crystal; space group; case; functional; magnetization M [μ_B/atom]
Ca2LaRuO6; R-3; -; DFT-PBE; 0.30
FeCo4Ni; P3m1; +1% biaxial strain in the (0001) plane; DFT-PBEsol; 1.58
Fe2GeC4; Fd-3m; -; DFT-PBEsol; 0.37
VW2NbS8; Pmm2; +2% uniaxial strain parallel to [100]; DFT-PBE; 0.12